* one Ag atom on defect-free freestanding single-layer 1H-WS₂: rev-vdW-DF2 on r2SCAN+rVV10 geometries (remark: the same calculation in r2SCAN+rVV10 missed its lab check) binding strength at the deepest site, measured from the isolated atom (positive if bound) 0.58 eV, ΔETS for atom permeation, referenced to the gas-phase atom 6.83 eV
* Cu [Fm-3m], C-H pair (interstitial C and interstitial H), 108-site supercell: r²SCAN (remark: not checked against measurements) binding energy of the lowest-energy configuration found (positive = attractive) 0.007 eV
* Rh [Fm-3m], C-C pair (interstitial C), 108-site supercell: r²SCAN (remark: not checked against measurements) binding energy of the lowest-energy configuration found (positive = attractive) -0.029 eV
* one Na atom on a free-standing 1H-WSe₂ sheet with an O impurity on one Se site of the upper surface: RPBE on r2SCAN+rVV10 geometries (remark: the same calculation in r2SCAN+rVV10 missed its lab check) binding strength at the deepest site, measured from the isolated atom (positive if bound) 0.56 eV, ΔETS for atom permeation, referenced to the gas-phase atom 5.10 eV, energy of the most strongly bound site measured from the adatom state on the pristine sheet -0.39 eV, ETS for penetration vs. adatom on the pristine sheet 5.27 eV
* single Pt adatom on suspended single-layer 1H-MoS₂ in which one vertical S pair is replaced by O: HSE06+rVV10 on r2SCAN+rVV10 geometries (remark: the same calculation in r2SCAN+rVV10 missed its lab check; a site away from the opening is lower) binding strength at the deepest site, measured from the isolated atom (positive if bound) 2.57 eV, energy of the most strongly bound site measured from the adatom state on the pristine sheet 0.31 eV
* one K atom on free-standing monolayer 1H-WS2 with two neighbouring S vacancies in the upper face: rev-vdW-DF2 on r2SCAN+rVV10 geometries (remark: the same calculation in r2SCAN+rVV10 missed its lab check) binding strength at the deepest site, measured from the isolated atom (positive if bound) 2.55 eV, ΔETS for atom permeation, referenced to the gas-phase atom 7.27 eV, energy of the most strongly bound site measured from the adatom state on the pristine sheet -1.37 eV, ETS for penetration vs. adatom on the pristine sheet 8.45 eV
* Ir [Fm-3m], H-O pair (interstitial H and O off-centre on a vacant Ir site), 108-site supercell, 5.18 Å apart, sharing no host neighbours, H beside 6 Ir, O beside 3 Ir: PBEsol on rescaled r2SCAN geometries (remark: not checked against measurements; may include binding to the vacancy beside O) binding energy Eb (positive values indicate an attractive interaction) 0.023 eV
* Li adatom on suspended graphene with a V4 vacancy (a C atom plus its three nearest neighbours): rev-vdW-DF2 on r2SCAN+rVV10 geometries (remark: the same calculation in r2SCAN+rVV10 missed its lab check) binding strength at the deepest site, measured from the isolated atom (positive if bound) 2.74 eV, ΔETS for atom permeation, referenced to the gas-phase atom -2.63 eV, energy of the most strongly bound site measured from the adatom state on the pristine sheet -1.43 eV, ETS for penetration vs. adatom on the pristine sheet -1.32 eV
* single Pb atom on freestanding pristine graphene: r2SCAN+rVV10 (remark: this method missed its lab check) binding strength at the deepest site, measured from the isolated atom (positive if bound) 0.47 eV, ΔETS for atom permeation, referenced to the gas-phase atom 12.58 eV, energy at the most stable site relative to bulk Pb 2.63 eV, transition-state energy for passing through the sheet, relative to bulk Pb 15.68 eV
* one Re atom on suspended single-layer 1H-MoS₂ with a vacancy cluster of one Mo plus its six nearest-neighbour S atoms: RPBE on r2SCAN+rVV10 geometries (remark: the same calculation in r2SCAN+rVV10 missed its lab check; includes a lasting relaxation of the sheet; the empty opening is metastable; a second code binds it more weakly; a lower state that displaces an atom of the sheet isn't counted) binding strength at the deepest site, measured from the isolated atom (positive if bound) 7.28 eV
* cubic Al (aluminum) [Fm3̄m], Mn-O pair (Mn on Al's site and interstitial O), 108-site supercell, pair distance 2.06 Å, no shared host neighbors, O coordinated to 3 Al: r²SCAN (remark: not checked against measurements) binding energy Eb (positive values indicate an attractive interaction) -0.332 eV
* single Al adatom on free-standing pristine graphene under 4% biaxial tensile strain: r2SCAN+rVV10 (remark: this method missed its lab check) binding strength at the deepest site, measured from the isolated atom (positive if bound) 1.39 eV, ΔETS for atom permeation, referenced to the gas-phase atom 5.76 eV, energy at the most stable site relative to bulk Al 2.34 eV, transition-state energy for passing through the sheet, relative to bulk Al 9.49 eV